Simulation summary

Formula & Symmetry & System & Theory & avg. 1NN radial relaxation around the defect (+ outward, − inward) [Å] & Maximum displacement of a host atom from its unrelaxed position [Å] \\
\hline
SnC (tin carbide) & P6$_{3}$mc & neutral Sn vacancy defect (site 2 of 2), 32-atom supercell at +0.8% (0001) epitaxial strain & GGA-PBEsol & 0.233 & 0.250 \\
TaNb$_{2}$N$_{3}$ & R32 & neutral antisite Ta on the Nb sublattice, 24-atom supercell at -1% (0001) epitaxial strain & GGA-PBEsol & -0.007 & 0.008 \\
Ti$_{2}$HfCN$_{2}$ & I4/mmm & neutral antisite Hf on the Ti sublattice, calculated in a cell of 30 atoms & GGA-PBE & 0.028 & 0.067 \\
ZrSnTe & P4/nmm & neutral antisite Sn on the Zr sublattice, calculated in a cell of 24 atoms & GGA-PBE & 0.077 & 0.138 \\
MnHfO$_{3}$ & R3c & neutral Hf vacancy defect, calculated in a cell of 40 atoms & LDA & 0.198 & 0.470 \\
CaMgSi & Pnma & neutral Mg-on-Si antisite, 24-atom cell & GGA-PBEsol & 0.102 & 0.122 \\
Hf2Pd & I4/mmm & neutral Hf vacancy, 27-atom cell & r²SCAN & 0.019 & 0.185 \\
InGa$_{5}$Te$_{6}$ & Cm & neutral antisite In on the Ga sublattice (site 2 of 5), calculated in a cell of 36 atoms & PBE+D3(BJ) & 0.134 & 0.201 \\
rhombohedral ZIS & - & neutral antisite In on the Zn sublattice, calculated in a cell of 28 atoms & r2SCAN+D3(BJ) & 0.103 & 0.138 \\
LaYNi$_{2}$C$_{4}$ & Pmm2 & neutral antisite La on the Y sublattice, calculated in a cell of 32 atoms & GGA-PBE & 0.075 & 0.139 \\
NbMoS2Se2 & P3m1 & neutral S-on-Mo antisite, 24-atom cell & r2SCAN+D3(BJ) & 0.091 & 0.124 \\
Ti3Hf2C2N3 & R3m & neutral C vacancy (next to 3 Hf and 3 Ti), 40-atom cell & GGA-PBE & 0.077 & 0.116 \\
rock salt silver(I) bromide & Fm$\bar{3}$m & neutral Br vacancy defect, calculated in a cell of 32 atoms & r²SCAN & -0.830 & 0.830 \\
GeSi$_{5}$N$_{8}$ & Pm & neutral N vacancy defect (site 5 of 8), calculated in a cell of 28 atoms & GGA-PBE & -0.041 & 0.044 \\
beta-gallium(II) selenide & P6$_{3}$/mmc & neutral Ga vacancy defect, calculated in a cell of 32 atoms & PBE+D3(BJ) & -0.635 & 1.673 \\
γ-sodium ferrite & - & neutral Fe vacancy defect, calculated in a cell of 32 atoms & GGA-PBEsol & 0.369 & 0.729 \\
Ag$_{5}$SnPbO$_{6}$ & P312 & neutral O vacancy defect, calculated in a cell of 26 atoms & r²SCAN & -0.080 & 0.428 \\
Ru$_{2}$GaAl & P4/mmm & neutral Al vacancy defect, calculated in a cell of 32 atoms & GGA-PBEsol & -0.050 & 0.051 \\
AgInCr$_{4}$Se$_{8}$ & F$\bar{4}$3m & neutral antisite Ag on the Se sublattice (next to 3 Cr and 1 In), calculated in a cell of 28 atoms & GGA-PBEsol & 0.097 & 0.174 \\
Zr$_{3}$NbN$_{4}$ & I4/mmm & neutral Zr vacancy defect (site 3 of 3), calculated in a cell of 32 atoms & GGA-PBE & 0.058 & 0.129 \\
Co$_{2}$Sb & P4/nmm & neutral antisite Sb on the Co sublattice (12-fold site), calculated in a cell of 24 atoms & GGA-PBEsol & 0.076 & 0.215 \\
Ge$_{5}$SiN$_{8}$ & I$\bar{4}$ & neutral Ge vacancy defect (site 1 of 2), calculated in a cell of 28 atoms & GGA-PBE & -0.037 & 0.080 \\
Ag$_{5}$Pb$_{2}$O$_{6}$ & P$\bar{3}$1m & neutral Ag vacancy defect (6-fold site), calculated in a cell of 26 atoms & GGA-PBE & 0.121 & 0.124 \\
Hf2Si2PI & P4mm & neutral Hf vacancy (next to 4 I and 4 Si), 24-atom cell & GGA-PBEsol & -0.046 & 0.169 \\